[r²SCAN molecular dynamics] pristine Al(110) after an uptake of 6.7 O atoms nm⁻², recoil ejection of Al from the surface, Al launched straight out along the surface normal, E_recoil = 8.683 eV, 7×Al-Al + 4×Al-O bonds, 1.75 Å under the highest atom, A = 0.90 nm², T = 0 K, one run: kinetic energy of the Al along the normal (at 67.09 fs) = 1.55 eV, kinetic energy of the Al along the normal (at 84.18 fs) = 1.18 eV, kinetic energy of the Al along the normal (at 99.18 fs) = 1.03 eV